Simulation summary

Crystal & System & Theory & Remark & Result \\
\hline
one Ag atom on suspended graphene with a tetravacancy of one C and its three nearest neighbours, mono-H-terminated at all 6 rim atoms & - & RPBE on r²SCAN+rVV10 geometries & the same calculation in r2SCAN+rVV10 missed its lab check & binding energy (at its deepest site, against the free atom, positive if bound) 0.00 eV; energy relative to the free atom (at the transition state for passing through) 0.99 eV; energy relative to an adatom on the pristine sheet (at its deepest site) -0.25 eV; energy relative to an adatom on the pristine sheet (at the transition state for passing through) 0.75 eV \\
β-Si$_{3}$N$_{4}$(0001) with 6.0 × 10¹⁴ cm⁻² OH and 6.0 × 10¹⁴ cm⁻² NH & tricarbonyl(cycloheptatriene)molybdenum adsorbed, 1.50 nm² cell & r²SCAN+rVV10 & not checked against measurements; the slab has a lower form & molecular adsorption energy (negative if bound) -0.83 eV \\
an isolated pair of neutral Cl and Cd atoms & lowest electronic state found, classical scattering by the repulsive part of the potential, Cd striking Cl at rest, by laboratory energy & scalar-relativistic r²SCAN & not checked against measurements; the basis may hold a barely bound electron too tightly & nuclear stopping cross section (at 12513 eV) 2900 eV Å² \\
SiHI$_{3}$* dissociation to SiI$_{3}$* + H* on Ni-terminated δ-Ni$_{2}$Si(100) (cell axes ordered b < a < c) & - & harmonic transition-state theory on r²SCAN+rVV10//rev-vdW-DF2 & the same calculation in rev-vdW-DF2 missed its lab check on barriers; it probably has a faster way to split & log10 of the forward rate constant in s⁻¹ (200 °C) 12.9; log10 of the forward rate constant in s⁻¹ (300 °C) 12.9; log10 of the forward rate constant in s⁻¹ (400 °C) 13.0; log10 of the backward rate constant in s⁻¹ (300 °C, per site at unit coverages) 6.5; log10 of the reaction probability per collision from the gas (300 °C) 0.0 \\